harmonic transition-state theory on optB88-vdW//rev-vdW-DF2 run on elementary step CF2O* + * → CF2* + O* on Ir(211) (remark: the same calculation in rev-vdW-DF2 missed its lab check on barriers) finished: log10(kf/s⁻¹) at 200 °C = 4.3, log10(kf/s⁻¹) at 300 °C = 5.8, log10(kf/s⁻¹) at 400 °C = 6.8, base-10 logarithm of the per-site reverse rate constant in s⁻¹ at 300 °C and unit coverages = 0.6, reactive sticking coefficient at 300 °C (log10) = -1.6
CCSD(T)//ωB97X-D3(BJ) run on the gas-phase ion-pair formation e⁻ + InHMe → InMe⁺ + H⁻ + e⁻ (remark: not checked against measurements) finished: 0 K thermochemical limit for the reaction = 8.02 eV
HSE06 on r²SCAN geometries run on am-InGaZnO4, O atom (bonded to 1 In and 2 Ga; 3.53 Å from the defect) at an O vacancy (charge 0; the missing O was bonded to 1 In and 2 Ga; nearest metals Ga at 1.6 Å, Ga at 1.8 Å, In at 2.3 Å, Zn at 2.9 Å and Zn at 3.0 Å) (remark: such values missed their lab check; a learned potential made the glass) finished: C_Q (e²qQ/h) of ¹⁷O = 5.77 MHz
one-shot HSE06 on r²SCAN+rVV10 orbitals and geometries run on a free-standing (001) film of 6 cation layers cut from polar orthorhombic (Pca21) ZrO2, polar axis c, with 2 H2O taken up on each face per 27 Å² cell, faces named by its polarization as cut (remark: not checked against measurements; the film left that phase as it relaxed, and what it became depends on the search; sensitive to the arrangement of H; the k-mesh can miss a band edge) finished: ionisation potential at the positive polar surface = 5.98 eV, IE of the P⁻ face = 6.32 eV, Eea (positively polarised face) = 0.50 eV, electron affinity of the negative polar surface = 0.84 eV, theoretical bandgap energy (counting any surface states) = 5.48 eV
DLPNO-CCSD(T)/CBS//B3LYP-D4 plus ωB97M-V/SMD solvation run on aqueous cleavage of the Si-Si bond of SiH(OSiH3)(SiH3)-SiH3 (a cluster model of silicon's native oxide) by F⁻, 3 additional explicit water molecules, 1 M etchant, associative mechanism (remark: this method missed its lab check; no saddle was found, so a constrained structure stands in for it) finished: activation free energy from the separated reactants to the first transition state (Si–F bond formation) at 25 °C = 52.4 kJ/mol, Gibbs free energy of TS2 (Si–Si bond cleavage) relative to the separated reactants at 25 °C = 69.2 kJ/mol, Gibbs energy of the third activated complex (Si-O bond forming) minus the summed Gibbs energies of the individual reactants at 25 °C = 73.9 kJ/mol
HSE06 ΔSCF on r²SCAN+rVV10 geometries run on hydroxylated monoclinic HfO2(-111), with 2.3 terminal OH and 2.3 bridging OH per nm², C atom (bonded to 2 H and 2 C) of intact adsorbed Si(nPr)Cl3, coverage 0.76 per nm² (remark: its lab check passed, but had no case like this; at best metastable, as a reacted form is lower) finished: C 1s BE (vs. E_vac of the adsorbate-free surface, one-point calibration to experiment) = 290.06 eV
r²SCAN molecular dynamics run on Al2O3, recoiling O atom, corundum, CN = 4 (Al), 190 atoms, 0 K, one run with E_PKA = 42.8 eV, directed ≈3° off a bond toward that neighbor, 3° off a PKA-to-ligand vector, 120° off [0001], impact parameter b = 0.1 Å to Al 1.9 Å ahead finished: recoil atom kinetic energy after 2.48 fs = 35.62 eV, recoil atom kinetic energy after 4 fs = 16.18 eV, recoil atom kinetic energy after 5.79 fs = 0.23 eV, recoil atom kinetic energy after 8.87 fs = 4.87 eV, recoil atom kinetic energy after 12.83 fs = 7.01 eV, recoil atom kinetic energy after 18.31 fs = 8.19 eV
r²SCAN+rVV10 with HSE06 band edges run on 2H-WSe2 in P6_3/mmc, Bi-for-Se substitution (remark: such peaks were too low in GaN; this method missed its lab check on levels) finished: peak photon energy emitted if electron capture by the 0 charge state is radiative = 1.09 eV
transition-state theory on PBEsol run on a single Rh adatom at a B step (with a triangular microfacet), with Co in every second site of its edge, of Rh(111) (remark: the same calculation in r2SCAN+rVV10 missed its lab check on barriers; the added element's arrangement is assumed) finished: rate constant k(25 °C) per path for terrace hops = 8.6e+08 s⁻¹, rate constant k(100 °C) per path for terrace hops = 4.2e+09 s⁻¹, rate constant k(250 °C) per path for terrace hops = 2.5e+10 s⁻¹, rate constant k(400 °C) per path for terrace hops = 6.8e+10 s⁻¹
HSE06 + transition-state theory with a kT/h prefactor run on regular O atom near the a-HfO2/a-InGaZn4O7 interface, 5.4 Å into the amorphous HfO2 from interface 1, total charge +1, reaction: O-H → H on another O, sought towards the channel's middle (remark: one path at one site in one model; not checked against measurements) finished: zero-point-corrected log10 of the reverse reaction rate in s⁻¹ at 125 °C = 4.9, zero-point-corrected log10 of the reverse reaction rate in s⁻¹ at 400 °C = 8.4
DD-PBE0 on r²SCAN geometries run on additional copper atom in an amorphous SiBCN matrix containing 8% hydrogen, lowest-energy site per supercell, averaged over supercells (remark: not checked against measurements; the glass is a bond-switching model; the guest binds to a flaw of the glass in some cells; a charge between them is left out, as it didn't stay on the guest) finished: charge-state transition level (+/-) referenced to the VBM = 2.07 eV
unimolecular rate theory on ωB97M(2)//PBE0-D3(BJ) run on gaseous SiCl3OCH3, at 10 Pa with 100 Pa N2 as the bath gas (remark: the same calculation in ωB97M-V missed its lab check on main-group rates) finished: base-10 logarithm of the total one-step unimolecular dissociation rate in s⁻¹ at 100 °C = -35.6, base-10 logarithm of the total one-step unimolecular dissociation rate in s⁻¹ at 200 °C = -25.4, base-10 logarithm of the total one-step unimolecular dissociation rate in s⁻¹ at 300 °C = -18.6, base-10 logarithm of the total one-step unimolecular dissociation rate in s⁻¹ at 400 °C = -13.5, onset temperature of one-step unimolecular decomposition, criterion k_tot = 0.01 s⁻¹ = 780 °C
DFT-r2SCAN run on a-InGaZnO (In:Ga:Zn = 2:1:1), Ga atom (bonded to 4 O; 3.83 Å from the defect) at interstitial H (charge +1; as a hydroxyl; nearest metals In at 2.4 Å, In at 2.5 Å, Ga at 2.6 Å, In at 2.8 Å and In at 3.0 Å) (remark: not checked against measurements; a learned potential made the glass; without the cell's charged background, about 0.2 eV higher per unit of positive charge; with the core hole its sign may differ) finished: Ga 1s BE shift (initial state only) vs. mean Ga BE of the defect-free film = 0.30 eV, Ga 1s binding energy shift in the initial-state approximation, relative to the same atom without the defect = 0.06 eV
r²SCAN+rVV10 run on anatase TiO2:Ga,H (2 Ga replacing Ti, 2 interstitial H, 8-formula-unit cell), energetically preferred among sampled configurations, mechanically free, P21 structure, axes a ≤ b of the anatase parent cell (remark: not checked against measurements; includes local shifts around the defects) finished: mean polar off-centring of titanium along the a axis = 0.023 angstrom, mean polar displacement Δ_Ti along b = 0.023 angstrom, mean Ti polar displacement ⟨uc⟩ = 0.000 angstrom, P_ion (formal charges) = 1.4 μC cm⁻²
DFT-PBEsol run on titanium substituted for silicon at the coincidence interface between silicon-terminated CoSi2(111) and beta-Si3N4(0001), 1 solute per 0.49 nm², 4:1 surface unit cell match, twist angle 0°, Si3N4 strain -1.2% and -1.2% (remark: the same calculation in r2SCAN missed its lab check; an idealized interface, with no sites tried inside the Si3N4; the fracture surfaces are metastable) finished: Rice-Wang change in cleavage work per impurity atom (negative when embrittling), impurity left on the CoSi2 side of the cleaved interface = -0.09 eV
PBEsol on r²SCAN geometries run on SiC in F-43m, antiphase boundary on (110), after sliding sideways from the ideal structure, with 10×10²⁰ free holes per cm³ (remark: not checked against measurements) finished: planar fault energy = 1748 mJ/m²
PBE0-D3(BJ) run on gas-phase reaction Al(N(CH3)2)(C2H5)2 → AlH(N(CH3)2)(C2H5) + C2H4 (remark: the same calculation in ωB97M-V missed its lab check on main-group barriers) finished: activation enthalpy at 298 K (one step) = 152.5 kJ/mol, activation entropy at 298 K and 1 bar (one step) = -9 J/(mol K)
PBEsol at r²SCAN's lattice run on β-Si3N4, Si-on-N antisite defect, charge -1, C1 but nearly Cs symmetry, atom: the defect's Si, with 3 Si as neighbours finished: highest single-atom vibrational wavenumber with all other atoms frozen = 515 cm⁻¹
PW6B95-D3(BJ)//ωB97X-D3(BJ) run on the gas-phase ligand exchange GaF3 + SiH2Cl2 → GaHF2 + SiHCl2F (remark: not checked against measurements) finished: enthalpy change of the reaction at 298 K = -91.2 kJ/mol
a mean-field microkinetic model on RPBE//rev-vdW-DF2 (worse than guessing on published processes) run on RuAl film grown by thermal ALD from sequential RuH2(PF3)4 and Al(CH3)3 exposures, in that order, on Al-terminated RuAl(100), doses: 10 Pa for 2 s then 100 Pa for 10 s, with 5 s purges (remark: this model missed its lab check; growth from the precursor alone may be false; no growth of RuAl, with solid C favoured; that may be false, as this functional puts deposition too far uphill; not yet steady) finished: net number of Al atoms deposited per unit area per cycle at 200 °C = 0.00 atoms/nm², net number of Ru atoms deposited per unit area per cycle at 200 °C = 0.00 atoms/nm²
DFT-HSE06 run on O2 on Se's site in free-standing monolayer 1T-HfSe2 (remark: depends on the cell's size; the same atoms are lower as another defect; one charge is never the lowest in HSE06 (negative U); such values missed their lab check) finished: charge-state transition level (0/-) referenced to the VBM = 1.09 eV, charge-state transition level (0/-) under the CBM = 0.27 eV, charge-state transition energy E(0/-1) on the absolute vacuum scale = -5.05 eV
HSE06-D3(BJ)//r²SCAN+rVV10 run on AlN(0001) with 0.75 ML NH2 and 0.25 ML NH3 on the surface Al atoms, after the reaction N-H* + MoO2Cl2 → N-MoO2Cl* + HCl, reaction MoO2Cl* + H2 → MoHOCl(OH)*, surface cell area 1.00 nm² (remark: not checked against measurements; the polar slab has an unscreened field; the precursor's own reaction is doubtful; the reference surface relaxed to a lower form) finished: reaction barrier from the adsorbed state = 1.62 eV, saddle-point energy relative to the isolated reactants = 1.51 eV, reaction energy with the products still adsorbed, referenced to the separated reactants = 0.62 eV
transition-state theory on ωB97M-V//PBE0-D3(BJ) run on the gas-phase reaction TiCp(NMe2)3 + HF → TiF(NMe2)3 + CpH (remark: not checked against measurements; the barrier from the reactants' complex may be much higher) finished: log10 k_eff (s⁻¹) per molecule at 100 Pa co-reactant pressure and 200 °C = -2.8, log10 k_eff (s⁻¹) per molecule at 100 Pa co-reactant pressure and 300 °C = -1.9, log10 k_eff (s⁻¹) per molecule at 100 Pa co-reactant pressure and 400 °C = -1.2
r²SCAN+rVV10 run on P-doped wurtzite AlN (2.08% anion substitution), supercell of Al48PN47, σij = 0 for all components finished: mass per unit volume = 3.259 g/cm^3, effective frequency of polar phonons polarised perpendicular to c = 670 cm⁻¹, effective polar phonon frequency for E ∥ c = 612 cm⁻¹
HSE06 + Boltzmann transport with a constant mean free path run on β-RhBi2, r2SCAN-optimized geometry with lattice parameters a < b < c (remark: the same calculation in r2SCAN missed its lab check; without dispersion, so weakly bound layers or chains may lie too far apart) finished: single-band carrier concentration at 295 K from the absolute value of the mean RH = 0.284 ×10²² cm⁻³, μH/λ at 295 K (mean free path λ in nm) = 2.54 cm²/(V s)
B2GP-PLYP-D3(BJ)//ωB97X-D3(BJ) run on gas-phase ion-pair formation e⁻ + TMDSO → CH3SiH(O)CH3⁻ + SiHMe2⁺ + e⁻, parent molecule: 1,1,3,3-tetramethyldisiloxane (remark: not checked against measurements) finished: 0 K thermochemical limit for the reaction = 9.41 eV
ωB97M-V//ωB97X-D3(BJ) run on free-electron attachment to vapor-phase NFBr2 releasing one bromine atom and leaving NFBr⁻ as a loosely bound adduct of its fragments (remark: not checked against measurements) finished: 0 K thermochemical limit for the reaction = -0.86 eV
HSE06 on r²SCAN geometries run on a-InGaZnO (In:Ga:Zn = 1:3:6), O atom (bonded to 1 In, 1 Ga and 2 Zn; 3.46 Å from the defect) at an O vacancy (charge 0; the missing O was bonded to 2 Ga and 1 Zn; nearest metals Ga at 1.3 Å, Ga at 1.7 Å, Zn at 2.3 Å, Ga at 3.1 Å and Zn at 3.1 Å) (remark: such values missed their lab check; a learned potential made the glass) finished: C_Q (e²qQ/h) of ¹⁷O = -2.59 MHz
r²SCAN with semicore states run on amorphous In-Ga oxide (In:Ga = 1:2), Ga atom (bonded to 4 O at 1.82 to 1.84 Å), defect-free, quenched sample 1 (remark: such values missed their lab check; a learned potential made the glass) finished: ⁷¹Ga quadrupolar coupling constant C_Q = -14.2 MHz
r²SCAN on r²SCAN+rVV10 geometries run on adsorbate-free CoSi2(111) cut to expose an intact Si-Co-Si sandwich layer, surface Co atom (bonded to 7 Si, and to Zr of the adsorbate; 0.4 Å below the adsorbate-free surface's top heavy atom) beside intact adsorbed ZrCl4, areal coverage of 0.91 per square nanometer (remark: at best metastable, as a reacted form is lower) finished: ground-state q_Bader(Co) = -1.18 e, final-state Bader charge of Co, including the core-hole charge = -0.90 e
DFT-r2SCAN run on Al on the Sc site at the coincidence interface between Al3Sc(111) and N-terminated TaN(0001) in the WC structure, energetically preferred site, antisite coverage of one per 0.87 nm², surface unit cells matched 1:4, relative rotation 0°, -1.6% and -1.6% strain on TaN (remark: an idealized interface, with no sites tried inside the TaN) finished: nearest-neighbor Al-N distance from the antisite atom = 1.99 angstrom, q_Bader(Al antisite) = 1.65 e, Hirshfeld magnetic moment of the Al antisite = 0.00 μ_B, Voronoi cell volume of the Al antisite atom = 12.1 Å3
r²SCAN + dilute-defect thermodynamics run on HfSi2 in Cmcm, Si-site vacancy, site symmetry m2m, multiplicity 4, lowest of such forms found (remark: this method missed its lab check on diffusion in compounds) finished: effective defect formation energy E_f,eff from the local Arrhenius slope of concentration at 300 °C, stoichiometric compound = 0.63 eV, effective formation energy at 300 °C with 0.2 at.% excess Hf = 0.00 eV, effective formation energy at 300 °C with 0.2 at.% excess Si = 0.94 eV